Calculated properties

Compound & Space group & Case & Theory & Result \\
\hline
ZrCoGe (001) & Pnma & 14.3 Å film & DFT (r2SCAN) & avg. NN distance r$_{NN}$ 2.483 Å; slab thickness between the outermost nuclei 13.01 Å; shortest interatomic distance 2.302 Å \\
Mg$_{3}$Sc$_{4}$Ru (110) & P4/mmm & 6.8 Å film & DFT (r2SCAN) & avg. NN distance r$_{NN}$ 2.949 Å; slab thickness between the outermost nuclei 4.677 Å; shortest interatomic distance 2.606 Å \\
Mg$_{3}$Ga & - & slab model of the (111) surface, about 12 Å thick, with Sn for the outermost Ga & DFT (PBEsol) & avg. NN distance r$_{NN}$ 3.029 Å; thickness t measured between outermost atomic centres 10.16 Å; d$_{NN}$ between a substituted site and the rest of the film 3.050 Å \\
TiNiAl$_{2}$ (110) & P4/mmm & 6.0 Å film & DFT (PBEsol) & avg. NN distance r$_{NN}$ 2.511 Å; slab thickness between the outermost nuclei 4.090 Å; shortest interatomic distance 2.386 Å \\
WPt$_{5}$Zn$_{4}$ (110) & P4/mmm & 7.9 Å film & DFT (r2SCAN) & avg. NN distance r$_{NN}$ 2.638 Å; slab thickness between the outermost nuclei 6.183 Å; shortest interatomic distance 2.601 Å \\
SrLaAuSTe2 & Cmcm & (010) surface, 21.6 Å film & hybrid DFT (HSE06) & avg. NN distance r$_{NN}$ 2.786 Å; slab thickness between the outermost nuclei 19.84 Å; shortest interatomic distance 2.632 Å \\
NbNiSi (100) & Pnma & 9.3 Å film & DFT (r2SCAN) & avg. NN distance r$_{NN}$ 2.376 Å; slab thickness between the outermost nuclei 8.529 Å; shortest interatomic distance 2.254 Å \\
Ta$_{3}$W$_{5}$ (110) & P4/mmm & 9.0 Å film & DFT (r2SCAN) & avg. NN distance r$_{NN}$ 2.698 Å; slab thickness between the outermost nuclei 6.742 Å; shortest interatomic distance 2.646 Å \\
MnFe$_{2}$Ni$_{3}$ (110) & Amm2 & 7.4 Å film & DFT (PBEsol) & avg. NN distance r$_{NN}$ 2.381 Å; slab thickness between the outermost nuclei 6.182 Å; shortest interatomic distance 2.298 Å \\
VRhAs & - & slab model of the (100) surface, about 12 Å thick, with P for the outermost As & DFT (PBEsol) & avg. NN distance r$_{NN}$ 2.357 Å; thickness t measured between outermost atomic centres 10.13 Å; d$_{NN}$ between a substituted site and the rest of the film 2.252 Å \\
WSSe & Pmma & free-standing 2D crystal, 2 layers & r2SCAN+D3(BJ) & avg. NN distance r$_{NN}$ 2.443 Å; thickness t measured between outermost atomic centres 9.776 Å; average layer-to-layer distance 6.412 Å \\
Ba$_{2}$Al (010) & C2/m & 6.8 Å film & DFT (r2SCAN) & avg. NN distance r$_{NN}$ 3.251 Å; slab thickness between the outermost nuclei 6.410 Å; shortest interatomic distance 2.682 Å \\